Within r2SCAN+rVV10, CdGeAs2 (100) with a NiSi2 (110) overlayer (remark: this method failed a lab check: work of separation) is found to have an interfacial work of separation of 1.40 J/m².
Within r2SCAN+rVV10, Pbam Ru5Si3(010) on I4/mmm Sr4P2O(110) (remark: this method failed a lab check: work of separation) is found to have an interfacial work of separation of 1.68 J/m².
Within r2SCAN+rVV10, Fm-3m Ag(110) on P63/mcm Mn5Ge3(10-10) is found to have an interfacial work of separation of 2.22 J/m², a shortest interatomic distance across the interface of 2.59 Å and a contact potential of -0.609 eV.
Within r2SCAN+rVV10, Ta5Si3 (101) with a Na (110) overlayer is found to have an interfacial work of separation of 1.34 J/m², a shortest interatomic distance across the interface of 2.86 Å and a contact potential of -1.29 eV.
Within r2SCAN+rVV10, BaCu2O2 (101) with a hexagonal BN (0001) overlayer is found to have an interfacial work of separation of 0.331 J/m², a shortest interatomic distance across the interface of 3.12 Å and an interface dipole barrier of 0.0942 eV.
P63/mmc YSF(10-10) on F-43m GaAs(110) was studied in r2SCAN+rVV10, where its interfacial work of separation equals 0.731 J/m², its shortest interatomic distance across the interface equals 2.29 Å and its interface dipole barrier equals 0.00653 eV.
Within r2SCAN+rVV10, ε-TaN-type TaN (11−20) with a W (110) overlayer is found to have an interfacial work of separation of 3.56 J/m², a work of adhesion (capped at twice the metal surface energy) of 3.56 J/m², a wetting angle of 95.2 degrees and an interface spacing of 1.84 Å.
monoclinic ZrO2 (11-1) with an Y2GeO5 (10-1) overlayer was studied in r2SCAN+rVV10, where its interfacial work of separation equals 1.55 J/m², its shortest interatomic distance across the interface equals 1.95 Å and its interface dipole barrier equals -0.276 eV.
Within r2SCAN+rVV10, GaAs (110) with a BiScO3 (010) overlayer is found to have an interfacial work of separation of 0.825 J/m², a shortest interatomic distance across the interface of 1.81 Å and an interface dipole barrier of -0.601 eV.
Au (100) with a CoSi (100) overlayer was studied in r2SCAN+rVV10, where its interfacial work of separation equals 2.56 J/m², its shortest interatomic distance across the interface equals 2.38 Å and its contact potential equals -0.535 eV.
BP (110) with an Au2O3 (010) overlayer was studied in r2SCAN+rVV10, where its interfacial work of separation equals 3.35 J/m², its shortest interatomic distance across the interface equals 1.35 Å and its interface dipole barrier equals 0.480 eV.
Fd-3m Bi2Ru2O7(110) on F-43m SiC(110) was studied in r2SCAN+rVV10 (remark: this method failed a lab check: work of separation), where its interfacial work of separation equals 2.65 J/m².